diffusion of the Sc vacancy along the coincidence interface of Al3Sc(111) with N-terminated wurtzite AlN(000-1), matched at 4:13 surface cells, rotated by 13.9°, AlN strained by 3.2% and 3.2% / DFT-r2SCAN (remark: this method missed its lab check; an idealized interface) / segregation energy relative to the same defect in bulk Al3Sc (negative = favourable) -0.82 eV
diffusion of the pair of substitutional Ag and a vacancy on Al sites along the Σ5 (210)[001] symmetric tilt grain boundary in L12 Al3Sc / RPBE (remark: not checked against measurements) / segregation energy relative to the same defect in bulk Al3Sc (negative = favourable) -1.26 eV
diffusion of the pair of substitutional Mg and a vacancy on Al sites along the coincidence interface of Al3Sc(111) with O-terminated α-quartz SiO2(0001), 3:4 coincidence cell, rotation angle 30°, SiO2 strained by 1.7% and 1.7% / DFT-r2SCAN (remark: this method missed its lab check; an idealized interface; a lower structure may exist) / segregation energy relative to the same defect in bulk Al3Sc (negative = favourable) -3.11 eV